Calculated properties

1. MgO (Fm-3m), Fe$_{\mathrm{Mg}}$, charge -1, spin 3/2, about D2h symmetry, nucleus: O with 5 Mg at 2.00 to 2.08 Å and 1 Fe at 2.23 Å, 2.23 Å from the atom with the most spin, mean of 4 alike: HSE06 hybrid DFT ¹⁷O HFC principal value A$_{ii}$ (lowest in magnitude) -8.98 MHz, intermediate-magnitude principal value of the ¹⁷O hyperfine tensor -9.93 MHz, ¹⁷O principal hyperfine coupling constant (largest in magnitude) -14.5 MHz, core-polarisation term of the isotropic ¹⁷O HFCC 0.69 MHz